Within r²SCAN, an antimony dopant on a silicon site in alpha-quartz silica (space group P3_221, no. 154) (charge -1) (remark: such values missed their lab check) is found to have an initial-state chemical shift of the O 1s binding energy with respect to the defect-free host, averaged over 2 atoms located 2.0 Å from the center of the defect of -1.69 eV, an initial-state chemical shift of the O 1s binding energy with respect to the defect-free host, averaged over 2 atoms located 2.1 Å from the center of the defect of -2.35 eV, an initial-state chemical shift of the Si 2p binding energy with respect to the defect-free host, averaged over 2 atoms located 3.1 Å from the center of the defect of -1.44 eV, an initial-state chemical shift of the O 1s binding energy with respect to the defect-free host, averaged over 2 atoms located 3.3 Å from the center of the defect of -0.76 eV, an initial-state chemical shift of the Si 2p binding energy with respect to the defect-free host, averaged over 2 atoms located 3.3 Å from the center of the defect of -1.14 eV and an oxygen 1s initial-state chemical shift in binding energy, referenced to the perfect lattice and averaged over the 2 atoms in the lower-valued of 2 distinct sets lying 3.6 Å from the centre of the defect of -0.82 eV. Within r²SCAN, Ge on Zr's site next to interstitial F in monoclinic ZrO2 (space group P21/c) (charge -3) (remark: such values missed their lab check) is found to have an initial-state O 1s BE shift vs. pristine bulk (one atom, 1.7 Å from defect center) of -0.59 eV, an initial-state O 1s BE shift vs. pristine bulk (one atom, 2.2 Å from defect center) of -1.02 eV, an initial-state O 1s BE shift vs. pristine bulk (one atom, 2.4 Å from defect center) of -1.00 eV, an initial-state O 1s BE shift vs. pristine bulk (one atom, 2.6 Å from defect center) of -0.34 eV, an initial-state O 1s BE shift vs. pristine bulk (one atom, 2.8 Å from defect center) of -0.39 eV and an initial-state O 1s core-level binding-energy shift relative to the perfect crystal (single atom 3.2 Å from the defect center, lower value of the 2 inequivalent sites at that distance) of -0.71 eV. Al on Ga's site next to Hf on In's site in InGaZnO4 (space group P2/m) (Ga and Zn ordered in rows, charge +1, on the In site with 6 O at 2.17 to 2.23 Å) was studied in r²SCAN (remark: such values missed their lab check), where its initial-state O 1s BE shift vs. pristine bulk (one atom, 1.2 Å from defect center) equals 0.15 eV, its initial-state O 1s BE shift vs. pristine bulk (one atom, 1.3 Å from defect center) equals 0.20 eV, its initial-state chemical shift of the O 1s binding energy with respect to the defect-free host, averaged over 2 atoms located 2.7 Å from the center of the defect equals 0.26 eV, its initial-state chemical shift of the O 1s binding energy with respect to the defect-free host, averaged over 2 atoms located 2.8 Å from the center of the defect equals 0.08 eV, its initial-state chemical shift of the O 1s binding energy with respect to the defect-free host, averaged over 2 atoms located 3.0 Å from the center of the defect equals 0.27 eV and its initial-state O 1s BE shift vs. pristine bulk (one atom, 3.4 Å from defect center) equals 0.68 eV. Within r²SCAN, a silicon dopant on a hafnium site neighboring a nitrogen dopant on an oxygen site in baddeleyite-type hafnium oxide (charge -1, on the O site with 4 Hf at 2.14 to 2.25 Å) (remark: such values missed their lab check) is found to have an initial-state O 1s BE shift vs. pristine bulk (one atom, 1.9 Å from defect center) of 0.22 eV, an initial-state O 1s BE shift vs. pristine bulk (one atom, 2.1 Å from defect center) of 0.33 eV, an initial-state O 1s BE shift vs. pristine bulk (one atom, 2.5 Å from defect center) of 0.28 eV, an initial-state O 1s BE shift vs. pristine bulk (one atom, 2.6 Å from defect center) of -0.80 eV, an initial-state O 1s BE shift vs. pristine bulk (one atom, 2.7 Å from defect center) of -0.89 eV and an initial-state O 1s core-level binding-energy shift relative to the perfect crystal (single atom 3.1 Å from the defect center, lower value of the 2 inequivalent sites at that distance) of -0.90 eV. Within r²SCAN, N on O's site in α-Al2O3 (space group R-3c) (charge -1) (remark: such values missed their lab check) is found to have an initial-state chemical shift of the O 1s binding energy with respect to the defect-free host, averaged over 2 atoms located 2.6 Å from the center of the defect of -0.72 eV, an initial-state chemical shift of the O 1s binding energy with respect to the defect-free host, averaged over 2 atoms located 2.7 Å from the center of the defect of -0.65 eV, an initial-state chemical shift of the O 1s binding energy with respect to the defect-free host, averaged over 4 atoms located 2.8 Å from the center of the defect of -0.51 eV and an initial-state chemical shift of the O 1s binding energy with respect to the defect-free host, averaged over 3 atoms located 2.9 Å from the center of the defect of -0.44 eV. Mg on Zn's site next to Sn on Zn's site in wurtzite ZnO (space group P63mc) (charge +2) was studied in r²SCAN (remark: such values missed their lab check), where its initial-state O 1s BE shift vs. pristine bulk (one atom, 1.2 Å from defect center) equals 1.81 eV, its initial-state O 1s BE shift vs. pristine bulk (one atom, 2.0 Å from defect center) equals 0.79 eV, its initial-state chemical shift of the O 1s binding energy with respect to the defect-free host, averaged over 2 atoms located 2.6 Å from the center of the defect equals 1.88 eV, its initial-state chemical shift of the O 1s binding energy with respect to the defect-free host, averaged over 2 atoms located 3.1 Å from the center of the defect equals 0.41 eV, its initial-state O 1s BE shift vs. pristine bulk (one atom, 3.4 Å from defect center) equals 1.86 eV and its initial-state O 1s BE shift vs. pristine bulk (one atom, 4.5 Å from defect center) equals 0.63 eV. Within r²SCAN, a lanthanum dopant on a hafnium site in ordered Hf0.5Zr0.5O2 (space group Pc, no. 7) (polar orthorhombic phase, Hf and Zr in alternate (001) planes, charge -1) (remark: such values missed their lab check) is found to have an initial-state O 1s BE shift vs. pristine bulk (one atom, 2.2 Å from defect center) of -0.42 eV, an initial-state O 1s BE shift vs. pristine bulk (one atom, 2.3 Å from defect center) of -0.34 eV, an initial-state chemical shift of the oxygen 1s binding energy with respect to the defect-free host, averaged over 2 atoms 2.4 Å from the defect centre (3rd of 3 environments at that distance in descending order of value) of -0.41 eV, an initial-state ΔEB(O 1s) w.r.t. perfect crystal (one atom at r = 2.4 Å from defect center, 2nd highest value of 3 site types at this r) of -0.33 eV, an initial-state O 1s core-level binding-energy shift relative to the perfect crystal (single atom 2.4 Å from the defect center, highest value among 3 inequivalent sites at that distance) of -0.24 eV and an initial-state O 1s BE shift vs. pristine bulk (one atom, 2.5 Å from defect center) of -0.36 eV. A zirconium dopant on a gallium site in monoclinic gallium oxide (charge +1, on the Ga site with 6 O at 1.94 to 2.07 Å) was studied in r²SCAN (remark: such values missed their lab check), where its initial-state O 1s core-level binding-energy shift relative to the perfect crystal (single atom 2.0 Å from the defect center, lower value of the 2 inequivalent sites at that distance) equals 0.63 eV, its mean O 1s BE shift vs. defect-free bulk in the initial-state approximation (2 atoms 2.0 Å from the defect centre, higher-valued of 2 groups at this distance) equals 0.69 eV, its initial-state O 1s BE shift vs. pristine bulk (one atom, 2.1 Å from defect center) equals 0.37 eV, its initial-state chemical shift of the O 1s binding energy with respect to the defect-free host, averaged over 2 atoms located 2.2 Å from the center of the defect equals 0.40 eV and its initial-state O 1s BE shift vs. pristine bulk (one atom, 3.2 Å from defect center) equals 0.56 eV. Within r²SCAN, an oxygen monovacancy neighboring a nitrogen dopant on an oxygen site in rutile germanium dioxide (space group P4_2/mnm, no. 136) (charge +1) (remark: such values missed their lab check) is found to have an initial-state chemical shift of the O 1s binding energy with respect to the defect-free host, averaged over 3 atoms located 3.7 Å from the center of the defect of 0.18 eV and an initial-state O 1s BE shift vs. pristine bulk (one atom, 5.1 Å from defect center) of 0.80 eV. Within r²SCAN, N on O's site in bixbyite In2O3 (space group Ia-3) (charge -1) (remark: such values missed their lab check) is found to have an initial-state chemical shift of the O 1s binding energy with respect to the defect-free host, averaged over 4 atoms located 2.9 Å from the center of the defect of -0.61 eV, an initial-state O 1s BE shift vs. pristine bulk (one atom, 3.0 Å from defect center) of -0.44 eV, an initial-state chemical shift of the O 1s binding energy with respect to the defect-free host, averaged over 2 atoms located 3.3 Å from the center of the defect of -0.41 eV, an initial-state chemical shift of the O 1s binding energy with respect to the defect-free host, averaged over 2 atoms located 3.4 Å from the center of the defect of -0.40 eV and an initial-state chemical shift of the O 1s binding energy with respect to the defect-free host, averaged over 2 atoms located 3.6 Å from the center of the defect of -0.36 eV. Within r²SCAN, C on N's site next to P on Si's site in Si2N2O (space group Cmc21) (charge 0) (remark: such values missed their lab check) is found to have an initial-state O 1s BE shift vs. pristine bulk (one atom, 2.1 Å from defect center) of 0.74 eV, an initial-state chemical shift of the N 1s binding energy with respect to the defect-free host, averaged over 2 atoms located 2.1 Å from the center of the defect of 0.71 eV, an initial-state chemical shift of the Si 2p binding energy with respect to the defect-free host, averaged over 2 atoms located 2.3 Å from the center of the defect of -0.58 eV, an initial-state N 1s BE shift vs. pristine bulk (one atom, 3.0 Å from defect center) of -0.15 eV, an initial-state Si 2p BE shift vs. pristine bulk (one atom, 3.0 Å from defect center) of 0.18 eV and an initial-state O 1s BE shift vs. pristine bulk (one atom, 3.1 Å from defect center) of -0.21 eV. Within r²SCAN, a zirconium dopant on an yttrium site in C-type yttrium oxide (charge +1, on the Y site with 6 O at 2.25 to 2.33 Å) (remark: such values missed their lab check) is found to have an initial-state chemical shift of the O 1s binding energy with respect to the defect-free host, averaged over 4 atoms located 2.1 Å from the center of the defect of 0.66 eV, an initial-state chemical shift of the O 1s binding energy with respect to the defect-free host, averaged over 2 atoms located 2.2 Å from the center of the defect of 0.54 eV and an initial-state chemical shift of the O 1s binding energy with respect to the defect-free host, averaged over 2 atoms located 4.0 Å from the center of the defect of 0.25 eV.